Q: What does r2SCAN meta-GGA give for LuY7C3N [R3m, #160] (at 1.5 GPa)?
A: The lattice constant a is 7.108 Å, the lattice constant c is 17.89 Å, the density is 5.392 g/cm³, the mean distance to the nearest neighbour is 2.435 Å, the shortest distance from C to its first shell of neighbours is 2.407 Å and the longest distance from C to its first shell of neighbours is 2.475 Å.

Q: What does TM give for CuBC4N4 [P-43m, #215] (-1% biaxial strain in the (110) plane)?
A: The energy relative to the unstrained cell is 0.454 meV/atom and the mean in-plane stress, positive in tension is -0.324 GPa.

Task: estimate the HSE06 hybrid DFT result for YFe3B4O12 [R32] (at 16 GPa).
Answer: computed band gap 3.48 eV

Task: estimate the MACE-MPA-0 (machine-learned potential) result for Fe5Sn7 [I4mm].
Answer: formation energy 0.04 eV/atom